Computed values

At the PBEsol level, the calcium cadmium copper oxide CaCdCu4O6 (space group Pmm2) shows an enthalpy of formation of -1.1 eV/atom.
According to SevenNet-l3i5 (machine-learned potential), SrPb3Cu2O4F4 (space group Amm2) has a bulk modulus B0 of 68 GPa.
At the HSE06 level, the point defect Ga(Sn) (next to 3 S and 3 Se) in Pb3Sn3S4Se2 (space group P-1) (1 in 9) shows a calculated energy gap between occupied and unoccupied states of 0.000 eV.
According to LDA, Cu2SiSSe2 (space group Cmc21) has an electron effective mass m* of 0.15 mₑ.